DFT results

| compound | space group | case | method | calculated bandgap energy [eV] |
|---|---|---|---|---|
| Bi<sub>4</sub>As<sub>2</sub>SeS<sub>3</sub> | Cm, No. 8 | - | HSE06 | 0.62 |
| HfGeSe<sub>4</sub> | I4<sub>1</sub>/a, No. 88 | -1.2% uniaxial strain along [100] | r2SCAN+D3(BJ) | 0.00 |